Calculated properties

[DFT-HSE06] hexagonal Mn3Ge (P63/mmc): volume = 16.5 Å³ per atom